HSEsol predicts that Sb3AsS6 (P2_1/m, monoclinic) has a calculated band-gap energy of 0.67 eV. DFT (PBEsol) gives Co4PdNi3 (C2/m, monoclinic) a calculated band-gap energy of 0.00 eV. r2SCAN meta-GGA predicts that the (100) Sc2RuZn4 surface (P4/nmm, tetragonal) (16.7-Å-thick slab) has a calculated band-gap energy of 0.00 eV. DFT (PBEsol) predicts that the (001) MgH2OCl2 surface (Pnma, orthorhombic) (16.9-Å-thick slab) has a calculated band-gap energy of 2.29 eV. HISS gives the (10-10) Sr3RhIn3Sn2 surface (P-62m, hexagonal) (20.0-Å-thick slab) a calculated band-gap energy of 0.00 eV. HSE06 hybrid DFT gives SrN6 (Fddd) a calculated band-gap energy of 5.00 eV. MS0 predicts that the (11-20) surface of IrRh2Pt (R-3m) (6.8 Å film) has a calculated band-gap energy of 0.00 eV. BLYP gives RbAgC2 (P4/mmm, tetragonal) a calculated band-gap energy of 2.69 eV. HSE06 hybrid DFT predicts that the (11-20) InGa2BAs4 surface (R3m, rhombohedral) (9.8-Å-thick slab) has a calculated band-gap energy of 1.05 eV. HSE06 hybrid DFT gives a (001) surface slab of TaSn (≈11 Å thick, Sn → Pb substitution at the outermost Sn sites) a calculated band-gap energy of 0.00 eV. HSE06+D3 predicts that Al2Te2BrI (P1) has a calculated band-gap energy of 2.71 eV. HSE06 hybrid DFT gives Zn2Cd2S3Se (Pmm2) a calculated band-gap energy of 2.28 eV. HSE06+D3 gives ordered In0.25Ga0.75Te0.25Se0.5S0.25 (Pm, monoclinic) a calculated band-gap energy of 1.53 eV. HISS gives a (100) surface slab of PtZn3 (≈8 Å thick, Pt → Co substitution at the outermost Pt sites) a calculated band-gap energy of 0.00 eV. rev-vdW-DF2 predicts that the (001) Ba2TaN3 surface (C2/c, monoclinic) (13.2-Å-thick slab) has a calculated band-gap energy of 1.81 eV. rVV10 predicts that the (10-10) surface of ZrCoZn (P-62m) (5.9 Å film) has a calculated band-gap energy of 0.00 eV. DFT (PBEsol) gives the (11-20) Mg2Ti4CN surface (P-3m1, trigonal) (7.6-Å-thick slab) a calculated band-gap energy of 0.00 eV. WC gives the (10-10) Sr3P2 surface (P-3m1, trigonal) (17.6-Å-thick slab) (remark: doubtful: so small a gap may close between the k-points) a calculated band-gap energy of 0.02 eV. HSE06 hybrid DFT predicts that ScTiNi (P-62m, hexagonal) has a calculated band-gap energy of 0.00 eV. HSE06 hybrid DFT gives the (100) Ta2PtPd4 surface (C2/m, monoclinic) (8.9-Å-thick slab) a calculated band-gap energy of 0.00 eV. HSE06 hybrid DFT predicts that Ca4Bi2O (I4/mmm) has a calculated band-gap energy of 1.48 eV. DFT (PBEsol) predicts that the (11-20) Co3NiCu2 surface (P-6m2, hexagonal) (6.2-Å-thick slab) has a calculated band-gap energy of 0.00 eV. HSE06+D3(BJ) predicts that a nanosheet of WReTe4 (P-1, triclinic) (2 layers thick) has a calculated band-gap energy of 0.00 eV. PBEsol+DMFT gives the (110) Ti2MnFe surface (Fm-3m, cubic) (6.2-Å-thick slab) a calculated band-gap energy of 0.00 eV.